compound  case  method  remark  reaction energy (negative = exothermic) [eV]
near-interface O vacancy in interface model 3 of SiO$_2$ on Si(001)  5.7 Å into the amorphous SiO2 from interface 1, total charge 0, reaction: Si-Si + NH3 → Si-NH2 + H-Si  RPBE  one path at one site in one model; an end point may not be fully relaxed; may include a change elsewhere in the stack; the path dips below its start; not checked against measurements  -0.38